According to transition-state theory on rev-vdW-DF2//r²SCAN+rVV10, (cyclopentadienyl)tris(dimethylamido)hafnium adsorbed on a full inhibitor layer of 1,2,4-triazole (bound by triazole + OH* → C2H2N3* + H2O; 3.4 per nm²), less one molecule per cell, on amorphous SiO2 film surface with an areal OH density of 4.1/nm² (surface cell area 1.45 nm², p = 10 Pa) (remark: not checked against measurements; one patch of a glass that a learned potential made; the slab has a lower form; with estimated vibrations) has a log10 of the equilibrium site occupancy (fraction of sites) by the intact molecule at 250 °C, neglecting reactions of -7.9. According to transition-state theory on optB88-vdW//r²SCAN+rVV10, MoF6 adsorbed on F-covered TiN(111) with all sites of the next N plane occupied by F (surface cell area 0.93 nm², p = 10 Pa) (remark: not checked against measurements; includes a rearrangement of the surface) has a log10 of the equilibrium site occupancy (fraction of sites) by the intact molecule at 250 °C, neglecting reactions of 0.0.